Cu$_{4}$LiPAs$_{2}$ (P4/mmm, #123), at 8 GPa by DFT-PBE -> D(E) averaged from about 0.2 eV below to about 0.2 eV above E$_{F}$ 0.330 states/eV per atom
PbSi$_{2}$N$_{4}$ (Cc, #9) by DFT-PBE -> volumetric mass density 6.255 g/cm³, average nearest-neighbor distance 1.791 Å, lattice constant a 6.719 Å, cell length b 10.16 Å, cell length c 5.906 Å, lattice angle β of the conventional cell 122.7 °
ordered W$_{0.5}$Mo$_{0.5}$Te$_{2}$ (P$\bar{6}$m2, #187), biaxially strained by +1.5% in the (0001) plane by rev-vdW-DF2 -> direction-averaged hole mass m$_{h}$ (harmonic mean) 1.259 m0, strain energy E$_{s}$ 5.137 meV per atom, avg. in-plane stress (+ = tension) 2.169 GPa
ZnCdSeTe (P3m1, #156), +1.6% [11$\bar{2}$0] uniaxial strain by DFT-PBEsol -> atomic volume 28.2 A^3/atom